First-principles data

Calculations on MoPt2-type Pt₂W with r2SCAN yield a ρ of 20.97 g/cm3, a formation energy with respect to competing phases of -76 meV/atom, a cohesive energy of 6.78 eV/atom and a D(E_F) of 0.55 per eV per atom.
Calculations on monoclinic V₁₉Te₁₆ [Pm, monoclinic] with r²SCAN+rVV10 yield a ρ of 6.42 g/cm3, a formation energy with respect to competing phases of 37 meV/atom and a cohesive energy of 4.37 eV/atom.
In experiments on HfPbS3 (orthorhombic, Pnma), the density is 6.84 g/cm³ (X-ray density). Calculations on rhombohedral HfPbS₃ [R3c, rhombohedral] with r2SCAN yield a ρ of 6.68 g/cm3 and a cohesive energy of 4.90 eV/atom.
With r2SCAN, we obtain for Cd3BeS4 [I-42m] a ρ of 4.47 g/cm3, a formation energy with respect to competing phases of 32 meV/atom and a cohesive energy of 3.23 eV/atom.
Calculations on Sr7Ag24BeF48 [P1] with r2SCAN yield a ρ of 5.69 g/cm3, a formation energy with respect to competing phases of 53 meV/atom and a cohesive energy of 3.66 eV/atom.
With r²SCAN+rVV10, we obtain for rhombohedral Pt₃Re [R3̄m, rhombohedral] a ρ of 21.49 g/cm3, a formation energy with respect to competing phases of 56 meV/atom, a cohesive energy of 6.68 eV/atom and a D(E_F) of 1.02 per eV per atom.
Calculations on tetragonal SnAu₂Dy₂ [P4₂/mnm, tetragonal] with r2SCAN yield a ρ of 12.04 g/cm3, a formation energy with respect to competing phases of 40 meV/atom and a D(E_F) of 0.33 per eV per atom.
Calculations on orthorhombic Zn₅CuS₅Cl [Pmc2₁, orthorhombic] with r²SCAN+rVV10 yield a ρ of 4.18 g/cm3, a formation energy with respect to competing phases of 37 meV/atom and a cohesive energy of 3.32 eV/atom.
Calculations on tetragonal V₄AlMg₂LiO₈ [I4/mmm, tetragonal] with r²SCAN+U yield a ρ of 4.49 g/cm3 and a formation energy with respect to competing phases of 40 meV/atom.
Calculations on trigonal Sn₂Ta₃HfC₃ [P3m1, trigonal] with r²SCAN+rVV10 yield a ρ of 12.52 g/cm3, a formation energy with respect to competing phases of 80 meV/atom, a cohesive energy of 7.42 eV/atom and a D(E_F) of 0.31 per eV per atom.
Calculations on orthorhombic Te₆S₃O₂₀ [Pmn2₁, orthorhombic] with r²SCAN+D4 yield a ρ of 4.59 g/cm3 and a formation energy with respect to competing phases of 32 meV/atom.
When SnSe2 (P-3m1) is measured, the cohesive energy is 3.03 eV per atom (heats of formation). When SnSe2 (trigonal, P-3m1) is measured, the density is 6.01 g/cm³. With r²SCAN+rVV10, we obtain for SnSe2 [P-1] a ρ of 5.74 g/cm3, a cohesive energy of 3.33 eV/atom and a D(E_F) of 0.231 per eV per atom.
With r²SCAN+rVV10, we obtain for hexagonal Ni₃Y₆CsSi₃Cl₆ [P6̄2m, hexagonal] a ρ of 3.77 g/cm3, a formation energy with respect to competing phases of -55 meV/atom, a cohesive energy of 5.06 eV/atom and a D(E_F) of 0.27 per eV per atom.
Calculations on trigonal ordered Na₀.₅Li₀.₅Zr₂N₃ [P3₁12, trigonal] with r2SCAN yield a ρ of 5.49 g/cm3, a formation energy with respect to competing phases of 46 meV/atom and a cohesive energy of 6.11 eV/atom.
Calculations on monoclinic TaZr₂C₂ [C2/c, monoclinic] with r2SCAN yield a ρ of 8.71 g/cm3, a formation energy with respect to competing phases of 48 meV/atom, a cohesive energy of 7.73 eV/atom and a D(E_F) of 0.32 per eV per atom.
Calculations on Ti2Te3S [Pm] with r²SCAN+rVV10 yield a ρ of 5.48 g/cm3, a formation energy with respect to competing phases of 18 meV/atom, a cohesive energy of 4.40 eV/atom and a D(E_F) of 0.31 per eV per atom.
With r2SCAN, we obtain for tetragonal Mg₂Cs₃Cl₇ [I4/mmm, tetragonal] a ρ of 3.28 g/cm3, a formation energy with respect to competing phases of 10 meV/atom and a cohesive energy of 3.48 eV/atom.
With r2SCAN, we obtain for triclinic Nb₂Sc₂F₁₃ [P1, triclinic] a ρ of 3.50 g/cm3 and a cohesive energy of 5.53 eV/atom.
With r²SCAN+rVV10, we obtain for rhombohedral Sc₂CuAsS₂ [R3m, rhombohedral] a ρ of 4.32 g/cm3, a formation energy with respect to competing phases of 61 meV/atom and a cohesive energy of 5.16 eV/atom.
Calculations on tetragonal Au₂Na₄Se [I4/mmm, tetragonal] with r²SCAN+rVV10 yield a ρ of 5.89 g/cm3, a formation energy with respect to competing phases of 82 meV/atom, a cohesive energy of 2.75 eV/atom and a D(E_F) of 0.05 per eV per atom.
With r²SCAN+rVV10, we obtain for GdAg12Cd5AlSn5Te12Se12 [C2] a ρ of 5.97 g/cm3, a formation energy with respect to competing phases of 80 meV/atom and a cohesive energy of 3.13 eV/atom.
With SCAN, we obtain for NaCl-type LaO a ρ of 7.59 g/cm3 and a D(E_F) of 0.51 per eV per atom.
In experiments on ThOF2 (phase not stated), the density is 9.1 g/cm³. Calculations on trigonal ThOF₂ [P3̄c1, trigonal] with r²SCAN+rVV10 yield a ρ of 9.23 g/cm3, a formation energy with respect to competing phases of -31 meV/atom and a cohesive energy of 7.15 eV/atom.
Calculations on monoclinic PtPdTe₃ [P2₁/m, monoclinic] with r²SCAN+rVV10 yield a ρ of 9.52 g/cm3, a formation energy with respect to competing phases of 43 meV/atom, a cohesive energy of 3.98 eV/atom and a D(E_F) of 0.41 per eV per atom.
As measured, WO3 (P21/c) has a density of 7.16 g/cm³ (crystalline, approximate). With r²SCAN+U, we obtain for WO3 [P63cm] a ρ of 6.37 g/cm3 and a formation energy with respect to competing phases of 11 meV/atom.
With r²SCAN+U, we obtain for triclinic Ti₃MnO₆ [P1, triclinic] a ρ of 4.51 g/cm3 and a formation energy with respect to competing phases of 15 meV/atom.
Calculations on orthorhombic CuLiO₂ [Pnma, orthorhombic] with r2SCAN yield a ρ of 4.64 g/cm3, a formation energy with respect to competing phases of 37 meV/atom and a cohesive energy of 4.03 eV/atom.
With r2SCAN, we obtain for orthorhombic Pt₂Nb [Immm, orthorhombic] a ρ of 16.90 g/cm3, a formation energy with respect to competing phases of -47 meV/atom, a cohesive energy of 6.68 eV/atom and a D(E_F) of 0.54 per eV per atom.
Calculations on cubic AgCa₃O [Pm3̄m, cubic] with r2SCAN yield a ρ of 3.65 g/cm3, a formation energy with respect to competing phases of 74 meV/atom, a cohesive energy of 3.74 eV/atom and a D(E_F) of 0.40 per eV per atom.
With r2SCAN, we obtain for TlP [F-43m] a ρ of 7.07 g/cm3, a cohesive energy of 2.59 eV/atom and a D(E_F) of 0.006 per eV per atom.
With r²SCAN+rVV10, we obtain for tetragonal Au₂SrF₈ [I4̄, tetragonal] a ρ of 6.56 g/cm3, a formation energy with respect to competing phases of -95 meV/atom and a cohesive energy of 3.62 eV/atom.
Experiment gives SrCu2(BO3)2 (I-42m) a density of 4.1 g/cm³ (tetragonal). Calculations on SrCu2(BO3)2 [I-42m] with r2SCAN yield a ρ of 4.08 g/cm3, a formation energy with respect to competing phases of 35 meV/atom and a cohesive energy of 5.65 eV/atom.